Calculated properties

formula & space group & system & method & remark & result \\
\hline
H-terminated Si$_{0.5}$Ge$_{0.5}$(100)-(2×1) with one H per dimer atom & - & etch step (*Si)2SiH2 → the surface without it + SiH2(g) (SiH2 leaving; once the site has reacted with 1 H2), reacting Si initially bonded to two H (1.49, 1.49 Å) and two Si (2.35, 2.35 Å), breaking the 2.35 Å bond, cell area 1.22 nm² & HSE06-D3(BJ)//r²SCAN+rVV10 & its k-points omit Γ, so the gap may be too wide; one random arrangement of the alloy & calculated gap of the thin slab with its surface states (before the step) 2.15 eV; highest occupied level of the slab (before the step, relative to vacuum) -5.28 eV; lowest unoccupied level of the slab (before the step, relative to vacuum) -3.13 eV; calculated gap of the thin slab with its surface states (after the step, with any gaseous product gone) 1.12 eV; highest occupied level of the slab (after the step, with any gaseous product gone, relative to vacuum) -5.35 eV; lowest unoccupied level of the slab (after the step, with any gaseous product gone, relative to vacuum) -4.22 eV \\
slab model of the tetragonal HfO$_{2}$ (112) surface (P42/nmc, free-standing, 8 cation layers) & - & orientation given for a 3.6 × 3.6 × 5.2 Å bulk cell, excess oxygen bound as peroxide, 1 O per 36 Å² cell on each surface & one-shot HSE06 on r²SCAN+rVV10 orbitals and geometries & not checked against measurements; the bare film is only metastable & energy change from the bare film (per O added as a peroxide, taking up O2, negative if favorable) -0.491 eV; change in ionisation energy from the bare film (from the bulk band edge, mean of both faces) 1.34 eV \\
otherwise hydrogen-covered germanium (001)-(2×1) surface & - & reaction GeH2* → Ge* + H2(g) (elimination from an adsorbed fragment; the group's H leaves with one of its own H atoms) bridging neighbouring atoms of two dimers in one row (Ge and Ge), A = 2.56 nm² per surface cell & transition-state theory on HSE06-D3(BJ)//r²SCAN+rVV10 & not checked against measurements & log10 of the rate constant of crossing the barrier in s⁻¹ (300 °C) -0.2; log10 of the rate constant of crossing the barrier in s⁻¹ (400 °C) 1.9; log10 of the rate constant of crossing the barrier in s⁻¹ (500 °C) 3.5 \\
HfZrO$_{4}$ (HZO) & Pc & Mg replacing Hf, polar orthorhombic phase, Hf and Zr in alternate (001) planes, charge -2, C1 symmetry, atom: the defect's Mg, with 7 O as neighbours & HSE06 at r²SCAN's lattice & - & single-atom (Einstein) wavenumber (stiffest axis, with all other atoms held) 305 cm-1 \\
[Sc(HSO$_{4}$)(H$_{2}$O)$_{6}$]²⁺ dissolved in water & - & capped octahedral, singlet, ligand bound by 1 sulfuryl O, protonated at sulfuryl O; ligand, in any protonation state: sulfate & ωB97M-V/SMD//B3LYP-D4 with no outer waters & - & Wiberg bond order from Sc to the ligand's sulfuryl O 0.47; lowest Wiberg bond order from Sc to water 0.28; highest Wiberg bond order from Sc to water 0.38 \\
F-43m CdTe containing 4.5×10²⁰ cm⁻³ of As_Te defects (3.12% of Te sites) & - & periodic doping, neutral charge state, lattice vectors held at pristine r2SCAN+rVV10 values, SOC off & TASK on r²SCAN geometries & not checked against measurements & Fermi level below the valence band edge (undoped host with as many holes in jellium) 0.127 eV \\
F⁻-mediated splitting of Al(OH)F(H$_{2}$O)-NHAl(OH)$_{2}$(H$_{2}$O) (AlN model cluster) at its Al–N bond under aqueous conditions & - & 3 extra explicit H2O, [etchant] = 1 M, incoming ligand coordinates to the metal first & ωB97M-V/C-PCM//B3LYP-D4 & this method missed its lab check; includes the metal's uptake of water; the metal may hold too few waters; forms with a further bridge, which can be much lower, were left out & Gibbs energy of the reactant complex relative to the separated reactants (25 °C) -17.0 kJ/mol; Gibbs energy of the first transition state relative to the separated reactants (Al-F forms and H transfer, 25 °C) -2.6 kJ/mol; Gibbs energy of the intermediate relative to the separated reactants (with the bond whole and a new group other than water on the metal, 25 °C) -42.5 kJ/mol; Gibbs energy of the second transition state relative to the separated reactants (Al-N breaks, 25 °C) -6.5 kJ/mol; Gibbs energy of the product complex relative to the separated reactants (25 °C) -86.0 kJ/mol \\
amorphous oxide with a metal composition of In:Ga:Zn = 2:1:2 & - & O atom (bonded to 1 Ga and 2 Zn; to 1 In, 1 Ga and 2 Zn without the defect; 2.99 Å from the defect) at an O vacancy holding one H (charge +1; as H on metal; the missing O was bonded to 3 In and 1 Zn; nearest metals In at 1.8 Å, Zn at 2.0 Å, In at 2.2 Å, Ga at 3.5 Å and Zn at 3.7 Å) & r2SCAN meta-GGA & such values missed their lab check; a learned potential made the glass; includes a lasting rearrangement of the glass; the sign means little, as η is near 1 & quadrupole coupling C_Q of ¹⁷O 2.25 MHz; field-gradient asymmetry η 1 \\
single interstitial Mg atom in a-HfO$_{2}$ & - & q = +2 e, Fermi level in mid-gap, arithmetic mean over the global-minimum sites of the cells & PBEsol on r²SCAN geometries & not checked against measurements; a learned potential made the glass; the glass settled further in some cells & solution energy (against bulk Mg) -2.68 eV; solution energy (against a free Mg atom) -4.39 eV \\
isolated W adatom on Rh(111) at an A step (square microfacet) & - & - & r²SCAN+rVV10 & the adatom is metastable, as it's lower once it enters or rearranges the surface; the slab's magnetism may be an artefact & energy at the step's foot relative to the terrace -1.374 eV \\
reaction Co(tmeda)Cl2* → Co(CH3N(CH2)CH2CH2N(CH3)CH3)Cl2* + H* on Co/Si-terminated CoSi(100) precovered with 10.2 H per nm² & - & 1.56 nm² cell, tmeda: tetramethylethylenediamine & rev-vdW-DF2 & this method missed its lab check on clean surfaces' barriers & activation barrier from the adsorbed reactant 1.83 eV; energy of the transition state relative to the gas-phase reactant 0.34 eV \\
Ga$_{2}$O$_{3}$ in the amorphous state & - & Ga atom (bonded to 4 O; 3.35 Å from the defect) at an O vacancy (charge 0; the missing O was bonded to 3 Ga; nearest metals Ga at 1.4 Å, Ga at 1.5 Å, Ga at 2.8 Å, Ga at 3.2 Å and Ga at 3.3 Å) & r2SCAN meta-GGA & such values missed their lab check; a learned potential made the glass & quadrupole coupling C_Q of ⁷¹Ga 16.3 MHz; field-gradient asymmetry η 0.60 \\
4H-silicon carbide & P6$_{3}$mc & Sc replacing Si complexed with B replacing C, most stable geometry for each charge state & r2SCAN meta-GGA & not checked against measurements & transition level above valence band (0/-1) 0.91 eV; pressure coefficient of the transition level's height above the valence band (0/-1) 11 meV/GPa; pressure coefficient of the transition level's depth below the conduction band (0/-1) -8 meV/GPa \\
reaction HCOOH* → HCO* + OH* on Ir(211) precovered with 1.6 (EtCp) per nm² & - & in-plane cell area 1.82 nm² & r²SCAN+rVV10//rev-vdW-DF2 & the same calculation in rev-vdW-DF2 missed its lab check on clean surfaces' barriers & activation barrier from the adsorbed reactant 0.46 eV; reverse activation barrier from the separately adsorbed products 1.44 eV \\
bilayer of MoSiGeN4 (N-Si-N-Mo-N-Ge-N from the bottom) on WSi2N4 in AbBcBbA BaAcAaB stacking & - & stacking sequence read from the bottom up, capital letters denote anions, lattice-matched by strain & rev-vdW-DF2 with spin-orbit coupling & not checked against measurements & valence band maximum relative to the vacuum above (at Γ) -5.848 eV; share of the valence band maximum on layer 1 from the bottom 94 %; share of the valence band maximum on layer 2 from the bottom 6 %; conduction band minimum relative to the vacuum above (at K) -4.526 eV; share of the conduction band minimum on layer 1 from the bottom 0.00 %; share of the conduction band minimum on layer 2 from the bottom 100 % \\
zinc-blende gallium arsenide & F$\bar{4}$3m & Ga vacancy complexed with antisite As on the Ga sublattice, total spin moment of 2 μB in the +1 charge state and 1 μB in the 0 charge state & HSE06 hybrid DFT & the same atoms are lower as another defect; the spin is unsure; the carrier changes its orbital on the way; from an extrapolated curve; such barriers missed their lab check, and real ones can be far lower & Marcus capture barrier (electron capture at charge +1) 2.10 eV; classical capture barrier from the configuration-coordinate curves (hole capture at charge 0) 0.00 eV; Marcus capture barrier (hole capture at charge 0) 0.00 eV \\